Calculated properties

* Mo1 Nb1 Ta1 W1 [F-43m, #216]: HSE06 hybrid DFT formation energy from the elements -0.11 eV per atom
* CoPtNi4 [Pm]: RPA@PBEsol (remark: doubtful: it includes the strain energy of another functional's geometry) formation energy from the elements -0.04 eV per atom
* Pd2Pt2Al [I4/mmm]: r2SCAN meta-GGA formation energy from the elements -0.46 eV per atom
* NbIrCo [P63/mmc]: HSE06 hybrid DFT formation energy from the elements -0.27 eV per atom
* Ca4CoNi3Ga8 [Cm]: GGA-PBEsol formation energy from the elements -0.50 eV per atom
* Ga1 La1 O4 Sr1 [I4mm, #107]: TPSS formation energy from the elements -2.81 eV per atom
* Co5 Gd1 [P6/mmm, #191]: MACE-MPA-0 (machine-learned potential) (remark: not the ground state) formation energy from the elements -0.09 eV per atom
* Al1 B4 N1 P4 [R3m, #160]: DFT-LDA (remark: doubtful: it includes the strain energy of another functional's geometry) formation energy from the elements -0.21 eV per atom
* SrZrIrAl [F-43m]: HSE06 hybrid DFT formation energy from the elements -0.28 eV per atom
* Al1 Fe2 Ga1 Rh2 Ti2 [P-4m2, #115]: HSE06 hybrid DFT formation energy from the elements -0.67 eV per atom
* Mg2 O3 Te2 Zn3 [P1, #1]: r2SCAN+D3(BJ)-ATM formation energy from the elements -1.37 eV per atom
* Hf3 Rh1 Sb2 Zr3 [P-62m, #189]: HSE06 hybrid DFT (remark: doubtful: it includes the strain energy of another functional's geometry) formation energy from the elements -0.79 eV per atom